At the PBE level, cubic TiTa (Pm-3m, No. 221) shows a D_calc of 10.85 g/cm3, a mean NN distance of 2.833 Å, a mean bond length at the Ta site for 8-fold coordination of 2.833 Å and a mean bond length at the Ti site for 8-fold coordination of 2.833 Å. According to PBE, cubic In3AlTi12N4 (Im-3m, No. 229) has a D_calc of 5.681 g/cm3, a mean NN distance of 2.263 Å, an a of 8.367 Å, a mean bond length at the Al site for 12-fold coordination of 2.922 Å and a mean bond length at the In site for 12-fold coordination of 2.970 Å. At the PBE+D3(BJ) level, Bi2As2SeTe5 (P2/m) shows a D_calc of 7.165 g/cm3, a mean NN distance of 2.897 Å, an a of 7.270 Å, a b-axis lattice constant of 4.166 Å, a length of lattice vector c of 10.11 Å and a β (conventional cell) of 103.5 °. According to LDA, monoclinic Nb3Ga2AlN8 (Pm, No. 6) has a D_calc of 4.748 g/cm3, a mean NN distance of 1.868 Å, an a of 8.278 Å, a b-axis lattice constant of 3.261 Å, a length of lattice vector c of 8.310 Å and a β (conventional cell) of 119.7 °. According to PBEsol, HfZrSi2O8 (Imm2) has a D_calc of 6.151 g/cm3, a mean NN distance of 1.807 Å, an a of 6.373 Å, a b-axis lattice constant of 6.406 Å, a length of lattice vector c of 6.003 Å and a mean bond length at the Si site for 6-fold coordination of 1.844 Å. According to PBEsol, monoclinic AlInScYN4 (Pm, No. 6) has a D_calc of 5.931 g/cm3, a mean NN distance of 2.227 Å, an a of 5.557 Å, a b-axis lattice constant of 3.210 Å, a length of lattice vector c of 10.56 Å and a β (conventional cell) of 99.76 °. According to PBEsol, tetragonal barium tellurate (I41/a, No. 88) has a D_calc of 5.468 g/cm3, a mean NN distance of 1.987 Å, an a of 5.672 Å and a length of lattice vector c of 12.42 Å. At the r2SCAN level, SnSiGe2 (P-4m2) shows a D_calc of 4.894 g/cm3, a mean NN distance of 2.486 Å, a mean bond length at the Si site for 4-fold coordination of 2.445 Å and a mean bond length at the Sn site for 4-fold coordination of 2.609 Å. According to PBE+D3(BJ), Mg3PbO4 (I4mm) has a D_calc of 4.354 g/cm3, a mean NN distance of 2.035 Å, an a of 5.634 Å, a length of lattice vector c of 8.267 Å and a mean bond length at the Mg site for 4-fold coordination of 2.003 Å. At the PBEsol level, monoclinic Ga6In6P9SbAs2 (Pm, No. 6) shows a D_calc of 4.838 g/cm3, a mean NN distance of 2.434 Å, an a of 7.046 Å, a b-axis lattice constant of 8.135 Å, a length of lattice vector c of 9.927 Å and a β (conventional cell) of 90.55 °. According to PBEsol, orthorhombic ZrHf5Sc2N2 (Amm2, No. 38) has a D_calc of 10.15 g/cm3, a mean NN distance of 2.352 Å, an a of 9.503 Å, a b-axis lattice constant of 3.165 Å, a length of lattice vector c of 11.98 Å and a mean bond length at the Zr site for 2-fold coordination of 2.405 Å. At the PBE+D3(BJ) level, rhombohedral arsenic(III) iodide (R-3, No. 148) shows a D_calc of 5.231 g/cm3, a mean NN distance of 2.828 Å, an a of 7.079 Å, a length of lattice vector c of 20.00 Å and a mean bond length at the As site for 6-fold coordination of 2.869 Å. When it is measured, the density is 4.73 g/cm³ (hexagonal, 298 K) and a = 7.187, c = 21.39 Å (BiI3 type, rhombohedral, hexagonal axes). At the PBE level, TiVO4 (Cmcm) shows a D_calc of 3.638 g/cm3, a mean NN distance of 1.781 Å, an a of 5.705 Å, a b-axis lattice constant of 8.489 Å, a length of lattice vector c of 6.139 Å and a mean bond length at the Ti site for 6-fold coordination of 2.023 Å. At the PBE level, cubic magnesium thioaluminate (Fd-3m, No. 227) shows a D_calc of 2.553 g/cm3, a mean NN distance of 2.434 Å, an a of 10.24 Å and a mean bond length at the Al site for 6-fold coordination of 2.444 Å. According to PBEsol, triclinic InAl3Mg4P4O20 (P1, No. 1) has a D_calc of 2.970 g/cm3, a mean NN distance of 1.660 Å, an a of 5.529 Å, a b-axis lattice constant of 7.149 Å, a length of lattice vector c of 10.54 Å and a mean bond length at the Al site for 4-fold coordination of 1.760 Å. At the PBEsol level, triclinic Pt5Pd3Se8 (P1, No. 1) shows a D_calc of 10.24 g/cm3, a mean NN distance of 2.429 Å, an a of 6.714 Å, a b-axis lattice constant of 6.718 Å, a length of lattice vector c of 6.924 Å and a mean bond length at the Pd site for 4-fold coordination of 2.452 Å.